Calculated properties

According to PET-OMAD-S (machine-learned potential), Cd$_{7}$SeTe$_{6}$ in R3m has a lowest optical phonon at the zone centre (negative if imaginary) of 16.37 cm⁻¹, a mean lattice thermal conductivity at 300 K of 4.018 W/(m K), a lattice thermal conductivity across the c axis at 300 K of 3.929 W/(m K), a lattice thermal conductivity along the c axis at 300 K of 4.194 W/(m K) and a mean lattice thermal conductivity at 300 K with a single isotope of each element of 4.077 W/(m K).